Calculated properties

We ran r²SCAN on one additional H atom incorporated in an amorphous Cu60Zr40 matrix (single-cell value, site of lowest energy, neighbors Zr (2.07 Å), Zr (2.12 Å), Zr (2.12 Å), Zr (2.14 Å)) (remark: a learned potential made the glass) and found that its Bader charge on H is -0.73 e, its est. partial vol. of H is 1.2 Å3 and its displacement of the most displaced host atom (Zr) is 0.05 angstrom.